DFT results

| Crystal | Symmetry | Functional | Result |
|---|---|---|---|
| tetragonal CaAu2F8 | P4/mcc, tetragonal | r2SCAN meta-GGA | square root of the c-axis mean-square displacement (MSD) of Ca at 298 K 0.095 Å; √⟨u_⊥c²⟩ of Ca at 298 K 0.111 Å; square root of the c-axis mean-square displacement (MSD) of Au at 298 K 0.110 Å; √⟨u_⊥c²⟩ of Au at 298 K 0.105 Å; square root of the c-axis mean-square displacement (MSD) of F at 298 K 0.152 Å; √⟨u_⊥c²⟩ of F at 298 K 0.147 Å |
| orthorhombic K2Fe(SO4)F3 | Pbcn, orthorhombic | r2SCAN+U | rms displacement of S along the a axis at 298 K 0.133 Å; b-axis RMS displacement of S at 298 K 0.097 Å; square root of the c-axis mean-square displacement (MSD) of S at 298 K 0.109 Å; rms displacement of O along the a axis at 298 K 0.163 Å; b-axis RMS displacement of O at 298 K 0.138 Å; square root of the c-axis mean-square displacement (MSD) of O at 298 K 0.138 Å |
| hexagonal Gd3MnAlS7 | P63, hexagonal | r2SCAN meta-GGA | square root of the c-axis mean-square displacement (MSD) of S at 298 K 0.089 Å; √⟨u_⊥c²⟩ of S at 298 K 0.090 Å |
| PbLa3VO8 | Cmcm | r2SCAN meta-GGA | rms displacement of Pb along the a axis at 298 K 0.089 Å; b-axis RMS displacement of Pb at 298 K 0.074 Å; square root of the c-axis mean-square displacement (MSD) of Pb at 298 K 0.097 Å; rms displacement of La along the a axis at 298 K 0.073 Å; b-axis RMS displacement of La at 298 K 0.082 Å; square root of the c-axis mean-square displacement (MSD) of La at 298 K 0.073 Å |